r2SCAN with semicore states run on a-InGaZnO (In:Ga:Zn = 1:3:2), Ga atom (bonded to 5 O at 1.86 to 2.00 Å), defect-free quenched configuration #6 (remark: such values missed their lab check; a learned potential made the glass) finished: quadrupole interaction constant C_Q of the ⁷¹Ga nucleus = -13.7 MHz
r2SCAN+rVV10 run on Zn_3 cluster adsorbed on Mo(110), most stable configuration found, no reaction with the surface (remark: this method missed its lab check) finished: Eb/n relative to isolated adatoms (positive = attractive) = 0.17 eV, dissociation energy for loss of one atom as an isolated adatom = 0.29 eV, per-atom energy with the bulk metal as zero = -0.39 eV, Eb = (E_slab + n E_atom − E_cluster/slab)/n = 2.08 eV
HISS run on monoclinic Ga2O3, P-for-O substitution, O site with Ga coordination number 3 and average bond distance 1.91 Å, supercell moment 1 μB for charge +2, 0 μB for charge +1, metastable atomic arrangement for charge +1 (remark: one charge is never the lowest (negative U); such values missed their lab check) finished: E(q = +2, Req of q = +1) − E(q = +2, Req of q = +2) = 1.30 eV, Huang–Rhys factor S for relaxation in charge state +2 from the geometry of charge state +1 = 40, effective phonon energy ħΩ in charge state +2, along the +2/+1 configuration coordinate = 27 meV, E(q = +1, Req of q = +2) − E(q = +1, Req of q = +1) = 1.33 eV, Huang–Rhys factor S for relaxation in charge state +1 from the geometry of charge state +2 = 38, effective phonon energy ħΩ in charge state +1, along the +2/+1 configuration coordinate = 30 meV
transition-state theory on RPBE with PBEsol's prefactor run on a single Ta adatom on Rh(111) under 1.5% of biaxial tension (remark: not checked against measurements) finished: per-path rate constant for hopping in the lowest-barrier direction at 25 °C = 720000 s⁻¹, per-path rate constant for hopping in the lowest-barrier direction at 100 °C = 1.5e+07 s⁻¹, per-path rate constant for hopping in the lowest-barrier direction at 250 °C = 4.5e+08 s⁻¹, per-path rate constant for hopping in the lowest-barrier direction at 400 °C = 3e+09 s⁻¹